First-principles data

Task: estimate the PBEsol+D3(BJ) result for Al2CuAsSe2(100) surface [I-4m2] (film thickness 7.9 Å).
Answer: IP 4.28 eV

Task: estimate the rVV10 result for Sc4YN5(100) surface [C2/m] (film thickness 18.6 Å).
Answer: IP 4.08 eV